Simulation summary

crystal  symmetry  theory  shear elastic modulus [GPa]  Young's modulus E [GPa]  Poisson's ratio  volumetric mass density [g/cm³]  bulk modulus −V(∂P/∂V) [GPa]  universal anisotropy factor AU
TiHfB₃  No. 63  r2SCAN  195  452  0.16  8.36  220  0.29
ZnLiPSe₄  No. 82  r2SCAN+rVV10  13.8  35.8  0.30  4.09  29.6  1.4
Al₂WV₃C₂  No. 156  r2SCAN  138  336  0.21  7.06  196  0.14
HfZr2C3  C2/m  r2SCAN  179  428  0.20  8.53  235  0.01
Ag₄Sc₃Si₄  No. 71  r2SCAN  38.0  99.9  0.31  5.68  74.3  2.2
Ti₈C₅  No. 166  r2SCAN  71.6  188  0.31  4.60  160  4.1
Cu₄PtNi₄  No. 139  r2SCAN  72.7  193  0.33  11  188  1.3
Zr4IrBi2  I4/mcm  r2SCAN  51.1  129  0.26  9.61  88.0  0.22
NbZr₃C₄  No. 166  r2SCAN  187  450  0.20  6.85  250  0.02
CuAs₂Te  No. 12  r2SCAN  35.0  89.3  0.27  6.83  62.7  1.1
AlNi₆Ge  No. 123  r2SCAN  104  268  0.29  8.53  209  0.48
TaBi₂LaO₇  No. 74  r2SCAN  68.7  178  0.30  8.57  138  0.53